Formula	Symmetry	Functional	Remark	Density of states within about 0.4 eV of the Fermi level [states/eV per atom]
rhombohedral In₅B₂PSb₆	R3m	PBEsol	-	0.109
trigonal ordered Zn₀.₇₅Cd₀.₂₅As₂	P3̄m1	HSE06	doubtful	0.335